DFT results

* Pt$_2$CdIn$_3$Zn$_2$ intermetallic (space group I4mm, #107): PBEsol electronic DOS in a window of about ±0.4 eV centered on the Fermi energy 0.244 states/eV per atom, excess enthalpy over a mechanical mixture of P4/mmm PtCd$_2$Zn and P4/mmm PtIn$_2$Zn -38.95 meV/atom
* Mn$_3$Fe$_4$ intermetallic (space group R$\bar{3}$m, #166): PET-OMat-S (machine-learned potential) arithmetic mean of the Voigt and Reuss shear moduli 77.32 GPa, VRH-averaged elastic modulus E 205.5 GPa, elastic stiffness coefficient c$_{11}$ 334.5 GPa, elastic stiffness coefficient c$_{12}$ 145.1 GPa, elastic stiffness coefficient c$_{13}$ 118.7 GPa, elastic stiffness coefficient c$_{33}$ 365.7 GPa
* RbSbF$_6$ (rubidium hexafluoroantimonate) (space group R$\bar{3}$, #148), (11$\bar{2}$0) face, 3.9 Å film: r2SCAN ionization potential 10.0 eV
* lithium gallium aluminum oxide Li$_2$GaAlO$_4$ (space group C2/m, #12), (010) face, 4.3 Å film: revPBE+D3(BJ) surface energy γ 2.5 J m⁻²
* Pb$_6$S$_3$Se$_5$Sn$_2$ (space group Pm, #6): PET-OMat-S (machine-learned potential) cell volume per atom 29 Å³/atom
* CoFe intermetallic, (010) slab, about 10 Å thick ({110} on the underlying cubic axes), with Ti for the outermost Fe: PBE electronic DOS in a window of about ±0.2 eV centered on the Fermi energy 0.981 states/eV per atom, spin polarisation of the electronic states near the Fermi level -33.18 %, largest on-site spin moment 2.677 μ_B
* GaInSSe (space group P3m1, #156), 2D slab, 2 layers: PBE+D3(BJ) theoretical smallest valence-to-conduction band gap at the same k-point 1.199 eV
* niobium tungsten rhenium sulfide NbWReS$_6$ (space group Cm, #8): PBE+D3(BJ) formation energy per atom -1.0 eV per atom
* Ti$_6$Mo$_6$Al$_{23}$Ga intermetallic (space group Imm2, #44): r2SCAN lattice parameter a 7.856 Å, b-axis lattice constant 11.58 Å, unit cell dimension c 12.08 Å
* RhCo intermetallic (space group P6$_3$/mmc, #194): PBE net spin moment 1.3 Bohr magnetons per atom
* cobalt hafnium zirconium silicide Co$_4$HfZrSi$_4$ (space group C2/m, #12), (010) face, 7.4 Å film: r2SCAN+rVV10 work function φ 4.6 eV
* Fe$_3$CoPdNi intermetallic (space group Cm, #8), (010) face, 5.4 Å film: r2SCAN electronic DOS in a window of about ±0.2 eV centered on the Fermi energy 0.790 states/eV per atom, spin polarisation of the electronic states near the Fermi level -68.50 %, largest on-site spin moment 3.197 μ_B
* K2MgCrF6 (space group I4/mmm): LDA (remark: doubtful) m$_h$* (harmonic average over directions) 9.291 m₀
* cubic Cs3AlF6 (space group Fm-3m), (110) surface, 6.5 Å film: LDA ionization potential 6.3 eV
* calcium magnesium carbide CaMgC$_4$ (space group Cm, #8): PBE theoretical E$_{gap}$ 2.1 eV
* alpha-germanium(II) sulfide, 2D slab, 2 layers: LDA cleavage energy 0.5 J m⁻²